We ran HSE06 ΔSCF on r²SCAN geometries on an O atom (neighbours Zn at 1.91 Å (which has 4 O), Zn at 2.06 Å (5 O), In at 2.15 Å (5 O), In at 2.35 Å (6 O); 1.79 Å from the defect) at an O vacancy (charge +2; the missing O was bonded to 1 In, 1 Ga and 1 Zn; nearest metals In at 2.1 Å, Ga at 2.3 Å, Zn at 2.4 Å, In at 3.0 Å and In at 3.4 Å) in amorphous-phase InGaZnO₄ (remark: not checked against measurements; a learned potential made the glass; without the cell's charged background, about 0.2 eV higher per unit of positive charge) and found that its O 1s chemical shift in binding energy, referenced to the average of all O sites in the defect-free film is 0.35 eV. When an O atom (neighbours Zn at 1.93 Å (which has 4 O), In at 2.10 Å (5 O), In at 2.11 Å (4 O); 2.45 Å from the defect) at interstitial H (charge -1; as H on metal; nearest metals Zn at 1.7 Å, In at 2.0 Å, Zn at 2.7 Å, In at 2.8 Å and In at 3.2 Å) in amorphous In-Zn oxide (In:Zn = 2:1) is calculated with LAK ΔSCF on r²SCAN geometries (remark: not checked against measurements; a learned potential made the glass; usually not the lowest form at this charge; without the cell's charged background, about 0.2 eV higher per unit of positive charge), the O 1s chemical shift in binding energy, referenced to the average of all O sites in the defect-free film is -0.38 eV. We ran r²SCAN ΔSCF on an O atom (neighbours Ga at 1.86 Å (which has 4 O), Ga at 1.88 Å (4 O), In at 2.43 Å (6 O)) in amorphous In-Ga oxide (In:Ga = 3:1) (defect-free, quenched sample 2) (remark: not checked against measurements; a learned potential made the glass) and found that its O 1s chemical shift in binding energy, referenced to the average of all O sites in the defect-free film is 0.27 eV. When a hydroxyl's O at an O vacancy holding two H (charge +2) in amorphous In-Ga-Zn oxide (In:Ga:Zn = 3:1:1) is calculated with LAK ΔSCF on r²SCAN geometries (remark: a learned potential made the glass; without the cell's charged background, about 0.2 eV higher per unit of positive charge), the O 1s BE shift vs. the defect-free film's O mean (average of 4 sites) is 1.58 eV, the XPS binding-energy shift of O 1s from the oxygen average in the defect-free film (lowest value among 4 sites) is 0.67 eV and the O 1s core-level shift (CLS) from the mean O 1s BE of the defect-free film, maximum across 4 sites is 2.15 eV. When an O atom (bonded to 2 Hf at 1.96 to 1.97 Å with an angle of 132°; 0.8 Å from the defect's centre; 2.8 Å into the amorphous HfO2 from the electrode's outer plane) at an O vacancy (2.1 Å into the amorphous HfO2 from the electrode's outer plane) in a stack of TiN(001)/a-HfO₂/TiN(001) (+5.2 O/nm²) is calculated with PBEsol ΔSCF on r²SCAN geometries (remark: atoms' shifts narrowly missed their lab check; one small model of the interface; the stack has a lower, rebuilt form; includes a wider rearrangement of the stack; atoms move off their sites; the shift's zero is unsure by a few tenths of an eV), the O 1s binding energy shift with respect to the average in defect-free amorphous HfO₂ at 3–5.5 Å from the metal is -0.36 eV, the O 1s binding energy shift due to initial-state effects, taking as reference the mean line 3 to 5.5 Å from the metal in the defect-free amorphous HfO₂ layer is -0.19 eV and the final-state contribution to the O 1s core-level shift relative to the average line 3 to 5.5 Å from the metal in defect-free amorphous HfO₂ is -0.17 eV. When an interstitial hydrogen atom in zircon (ZrSiO₄) (charge -1, atom: O with 1 Si at 1.71 Å and 2 Zr at 2.14 to 2.26 Å, 3.3 Å from the defect) is calculated with HSE06 ΔSCF on r²SCAN geometries (remark: such values missed their lab check), the O 1s BE shift vs. pristine crystal is -0.94 eV. We ran HSE06 ΔSCF on r²SCAN geometries on an O atom (neighbours Zn at 1.93 Å (which has 5 O), In at 2.12 Å (6 O), In at 2.15 Å (6 O), In at 2.27 Å (6 O)) in In-Zn-O in the amorphous phase (In:Zn at. ratio 1:1) (defect-free, quenched sample 3) (remark: not checked against measurements; a learned potential made the glass) and found that its O 1s chemical shift in binding energy, referenced to the average of all O sites in the defect-free film is -0.13 eV. When an O atom (neighbours Ga at 1.88 Å (which has 4 O), Ga at 1.90 Å (4 O), Ga at 1.99 Å (5 O); 3.3 Å from the defect) at an O vacancy (charge +2; the missing O was bonded to 1 In, 1 Ga and 1 Zn; nearest metals Zn at 2.4 Å, In at 2.5 Å, Ga at 2.8 Å, Zn at 3.1 Å and Zn at 3.3 Å) in amorphous In-Ga-Zn-O (In:Ga:Zn = 1:3:2) is calculated with LAK ΔSCF on r²SCAN geometries (remark: not checked against measurements; a learned potential made the glass; without the cell's charged background, about 0.2 eV higher per unit of positive charge), the O 1s chemical shift in binding energy, referenced to the average of all O sites in the defect-free film is 0.42 eV. When Si on Hf's site in HfSiO4 (I41/amd) (charge 0, atom: O with 2 Si at 1.65 to 1.77 Å and 1 Hf at 2.16 Å, 1.8 Å from the defect) is calculated with PBEsol ΔSCF on r²SCAN geometries (remark: such values missed their lab check), the O 1s BE shift vs. pristine crystal is 1.18 eV. We ran HSE06 ΔSCF on r²SCAN geometries on an oxygen vacancy adjacent to a silicon atom occupying a hafnium lattice site in HfZrO₄ (Pc, monoclinic) (polar orthorhombic phase, Hf and Zr in alternate (001) planes, charge 0, on the O site with 2 Hf at 2.04 to 2.13 Å and 1 Zr at 2.17 Å, atom: O with 1 Si at 1.69 Å and 2 Zr at 2.12 to 2.25 Å, 1.7 Å from the defect) (remark: such values missed their lab check) and found that its ΔEB(O 1s) relative to the same site in the perfect lattice is 0.81 eV and its O 1s core-level shift with respect to the site-averaged pristine bulk value is 0.57 eV. We ran r²SCAN ΔSCF on an O atom (neighbours Ga at 1.86 Å (which has 4 O), Ga at 1.88 Å (5 O), Ga at 2.00 Å (6 O); H at 2.19 Å; 2.19 Å from the defect) at an O vacancy holding two H (charge 0; as two H on metals; the missing O was bonded to 4 Ga; nearest metals Ga at 1.8 Å, Ga at 2.1 Å, Ga at 2.2 Å, Ga at 2.3 Å and Ga at 3.2 Å) in amorphous-phase Ga₂O₃ (remark: not checked against measurements; a learned potential made the glass) and found that its O 1s chemical shift in binding energy, referenced to the average of all O sites in the defect-free film is -0.09 eV. When an O atom (bonded to 2 Al at 1.71 to 1.72 Å with an angle of 141°; 5.7 Å from the defect's centre; 1.5 Å into the amorphous Al2O3 from the interface at the N face (000-1) of Al0.25Ga0.75N) at an O vacancy (charge 0; 2.9 Å into the amorphous Al2O3 from the interface at the N face (000-1) of Al0.25Ga0.75N) in a stack of Al₂O₃ layer on the (0001) surface of Al₀.₂₅Ga₀.₇₅N is calculated with r²SCAN ΔSCF on HSE06 geometries (remark: atoms' shifts narrowly missed their lab check; one small model of the interface; the glass has partly ordered), the O 1s core-level shift with respect to the mean binding energy in the interior of a-Al₂O₃ without the defect is -1.33 eV. We ran PBEsol ΔSCF on r²SCAN geometries on an O atom (bonded to 4 Hf at 2.18 to 2.33 Å; 2.2 Å from the defect's centre; 4.6 Å into the amorphous HfO2 from the electrode's outer plane) at an O vacancy (3.3 Å into the amorphous HfO2 from the electrode's outer plane) in a stack of HfO₂ (amorphous) between the (0001) faces of two ruthenium electrodes (remark: atoms' shifts narrowly missed their lab check; one small model of the interface; the stack has a lower, rebuilt form; the shift's zero is unsure by a few tenths of an eV) and found that its O 1s binding energy shift with respect to the average in defect-free amorphous HfO₂ at 3–5.5 Å from the metal is 0.71 eV, its O 1s binding energy shift due to initial-state effects, taking as reference the mean line 3 to 5.5 Å from the metal in the defect-free amorphous HfO₂ layer is 0.96 eV and its final-state contribution to the O 1s core-level shift relative to the average line 3 to 5.5 Å from the metal in defect-free amorphous HfO₂ is -0.25 eV. When an O atom (bonded to 2 Si at 1.61 Å with an angle of 142°; 2.5 Å into the amorphous SiO2 from the interface) in a stack of SiO₂-covered Si(001) (model #4) is calculated with PBEsol ΔSCF on HSE06 geometries (remark: atoms' shifts narrowly missed their lab check; one small model of the interface), the O 1s binding energy shift relative to the average inside the amorphous SiO₂ is -0.26 eV, the initial-state contribution to the O 1s core-level shift relative to the mean line inside the amorphous SiO₂ is 0.02 eV and the O 1s final-state shift vs. the mean BE inside the a-SiO₂ layer is -0.28 eV. When an O atom (in Cl3GeH2HfO3; bonded to H and Ge; accepting an H bond from O, donating an H bond to O; one of 2 alike) of the adsorbed product of the step Ge-O-H* + HfCl4 → Ge-O-HfCl3* + HCl (earlier: GeCl4 binds at O-H and loses Cl as HCl, then H2O replaces the grafted group's Cl with OH, releasing HCl (three times)) on low-cristobalite SiO₂ (101) facet terminated by single silanols at 4.9/nm² (coverage 0.61 per nm²) is calculated with PBEsol ΔSCF on r²SCAN+rVV10 geometries (remark: not checked against measurements; the product may have lower forms), the oxygen 1s core-electron binding energy shift (ΔCEBE) from O bonded to 2 H in gaseous H₂O is -2.04 eV. We ran r²SCAN ΔSCF on HSE06+D3(BJ) geometries on an O atom (bonded to 2 Hf at 1.94 to 1.98 Å with an angle of 109°; 3.0 Å from the defect's centre; 1.2 Å into the amorphous HfO2 from the interface) at an O dangling bond (backed by one Hf) with F in place of the O (charge 0; 1.3 Å into the amorphous HfO2 from the interface) in a stack of a-HfO₂/1L-WSe₂ heterostructure (remark: atoms' shifts narrowly missed their lab check; one small model of the interface) and found that its O 1s core-level shift with respect to the mean binding energy in the interior of a-HfO₂ without the defect is -0.86 eV.